crystal; space group; method; calculated E_gap [eV]; observed
Li3CuO3; P42/mnm; HSE06; 2.9; Li3CuO3 (phase not stated): band gap 0.88 eV (298 K, n-type)
BiGaS3; Pcca; r2SCAN+rVV10; 1.7; -
GdLuO3; Pnma; r2SCAN; 4.3; -
Zn4Sb2Te3; I41/amd; r2SCAN+rVV10; 0.0; -